Calculated properties

## amorphous SiO₂ with 4.1 OH per 100 Å² of surface, MoCl5 adsorbed on a full inhibitor layer of phenol (bound by phenol + OH* → C6H5O* + H2O; 4.1 per nm²), 1.45 nm² cell
transition-state theory on r²SCAN+rVV10 results
remark: not checked against measurements; one patch of a glass that a learned potential made; the slab has a lower form; with estimated vibrations
k_B T² d ln k_des/dT for molecular desorption at 400 °C: 0.55 eV
base-10 logarithm of the Arrhenius A factor for non-dissociative desorption in s⁻¹ at 400 °C: 16.5
log10 of the molecular desorption rate constant in s⁻¹ at 250 °C: 11.2
log10 of the molecular desorption rate constant in s⁻¹ at 400 °C: 12.4
log10 of the molecular desorption rate constant in s⁻¹ at 550 °C: 13.2

## chlorinated monoclinic HfO₂(-111) slab with a terminal Cl density of 2.3 nm⁻² and a bridging Cl density of 6.9 nm⁻², tetrakis(ethylmethylamido)hafnium adsorbed, 1.31 nm² cell
transition-state theory on r²SCAN+rVV10 results
remark: not checked against measurements; includes the strain of a crowded layer
k_B T² d ln k_des/dT for molecular desorption at 250 °C: 0.71 eV
base-10 logarithm of the Arrhenius A factor for non-dissociative desorption in s⁻¹ at 250 °C: 19.2
log10 of the molecular desorption rate constant in s⁻¹ at 150 °C: 10.7
log10 of the molecular desorption rate constant in s⁻¹ at 250 °C: 12.3

## bare Ru(0001) slab, bis(hexafluoroacetylacetonato)copper adsorbed on a full inhibitor layer of aniline (bound by aniline → C6H6N* + ½ H2; 1.9 per nm²), less one molecule per cell,, 1.57 nm² cell
transition-state theory on rev-vdW-DF2//r²SCAN+rVV10 results
remark: not checked against measurements; with estimated vibrations
k_B T² d ln k_des/dT for molecular desorption at 250 °C: 3.42 eV
log10 of the molecular desorption rate constant in s⁻¹ at 150 °C: -19.4
log10 of the molecular desorption rate constant in s⁻¹ at 250 °C: -11.6
log10 of the molecular desorption rate constant in s⁻¹ at 350 °C: -6.3

## bare W(110), MoCl5 adsorbed on a full inhibitor layer of acetone (bound by acetone → C3H5O* + ½ H2; 4.7 per nm²), less one molecule per cell,, 1.48 nm² cell
transition-state theory on optB88-vdW//r²SCAN+rVV10 results
remark: not checked against measurements; the inhibitors move aside, over an unknown barrier; with estimated vibrations
k_B T² d ln k_des/dT for molecular desorption at 400 °C: 2.67 eV
log10 of the molecular desorption rate constant in s⁻¹ at 250 °C: -7.1
log10 of the molecular desorption rate constant in s⁻¹ at 400 °C: -1.3
log10 of the molecular desorption rate constant in s⁻¹ at 550 °C: 2.3

## clean (100) surface of TiN, Mo(CO)6 adsorbed on a full inhibitor layer of butanoic acid (bound by nPrCOOH → C4H7O2* + ½ H2; 5.6 per nm²), 1.78 nm² cell
transition-state theory on r²SCAN+rVV10 results
remark: not checked against measurements; with estimated vibrations
k_B T² d ln k_des/dT for molecular desorption at 250 °C: 0.36 eV
base-10 logarithm of the Arrhenius A factor for non-dissociative desorption in s⁻¹ at 250 °C: 16.4
log10 of the molecular desorption rate constant in s⁻¹ at 150 °C: 12.0
log10 of the molecular desorption rate constant in s⁻¹ at 250 °C: 12.9

## bare Mo(110) slab, tris(tert-butoxy)(hydroxy)silane adsorbed on a full inhibitor layer of (dimethylamino)trimethylsilane (bound by SiMe3(NMe2) → SiC5H14N* + ½ H2; 2.0 per nm²), less one molecule per cell,, 1.54 nm² cell
transition-state theory on r²SCAN+rVV10 results
remark: not checked against measurements; with estimated vibrations
k_B T² d ln k_des/dT for molecular desorption at 250 °C: 1.35 eV
base-10 logarithm of the Arrhenius A factor for non-dissociative desorption in s⁻¹ at 250 °C: 20.6
log10 of the molecular desorption rate constant in s⁻¹ at 150 °C: 4.4
log10 of the molecular desorption rate constant in s⁻¹ at 250 °C: 7.5
log10 of the molecular desorption rate constant in s⁻¹ at 350 °C: 9.6

## wurtzite CoO(0001) with 5.7 bridging OH per nm² (a model of cobalt's native oxide), HfCl4 adsorbed on a full inhibitor layer of butylphosphonic acid (bound by BuPO3H2 → PC4H10O3* + H*; 2.8 per nm²), 1.40 nm² cell
transition-state theory on r²SCAN+rVV10 results
remark: not checked against measurements; it binds more strongly between the inhibitors; with estimated vibrations
k_B T² d ln k_des/dT for molecular desorption at 250 °C: 1.50 eV
base-10 logarithm of the Arrhenius A factor for non-dissociative desorption in s⁻¹ at 250 °C: 18.4
log10 of the molecular desorption rate constant in s⁻¹ at 150 °C: 0.5
log10 of the molecular desorption rate constant in s⁻¹ at 250 °C: 4.0
log10 of the molecular desorption rate constant in s⁻¹ at 350 °C: 6.3

## bare Cu(110) slab, bis(ethylcyclopentadienyl)ruthenium adsorbed, 1.08 nm² cell
transition-state theory on optB88-vdW//r²SCAN+rVV10 results
remark: not checked against measurements; crowded by its periodic images
k_B T² d ln k_des/dT for molecular desorption at 250 °C: 1.02 eV
log10 of the molecular desorption rate constant in s⁻¹ at 150 °C: 4.9
log10 of the molecular desorption rate constant in s⁻¹ at 250 °C: 7.3
log10 of the molecular desorption rate constant in s⁻¹ at 350 °C: 8.8
log10 of the molecular desorption rate constant in s⁻¹ at 450 °C: 9.9

## β-Si3N4(0001) with 6.0 Si-H and 6.0 NH per nm², MoCl5 adsorbed, 1.50 nm² cell
transition-state theory on ωB97M-V//r²SCAN+rVV10 results
remark: not checked against measurements; includes a rearrangement of the surface; the adsorbed molecule has a nearly broken bond
k_B T² d ln k_des/dT for molecular desorption at 250 °C: 1.75 eV
log10 of the molecular desorption rate constant in s⁻¹ at 150 °C: -3.3
log10 of the molecular desorption rate constant in s⁻¹ at 250 °C: 0.7
log10 of the molecular desorption rate constant in s⁻¹ at 350 °C: 3.4
log10 of the molecular desorption rate constant in s⁻¹ at 450 °C: 5.3

## amorphous Al₂O₃ with 7.2 OH per 100 Å² of surface, bis(acetylacetonato)dioxomolybdenum adsorbed on a full inhibitor layer of bis(dimethylamino)dimethylsilane (bound by SiMe2(NMe2)2 + H* → SiC4H12N* + C2H7N; 1.8 per nm²), 1.11 nm² cell
transition-state theory on optB88-vdW//r²SCAN+rVV10 results
remark: not checked against measurements; crowded by its periodic images; one patch of a glass that a learned potential made; the slab has a lower form; with estimated vibrations
k_B T² d ln k_des/dT for molecular desorption at 250 °C: 0.92 eV
log10 of the molecular desorption rate constant in s⁻¹ at 150 °C: 7.6
log10 of the molecular desorption rate constant in s⁻¹ at 250 °C: 9.7
log10 of the molecular desorption rate constant in s⁻¹ at 350 °C: 11.1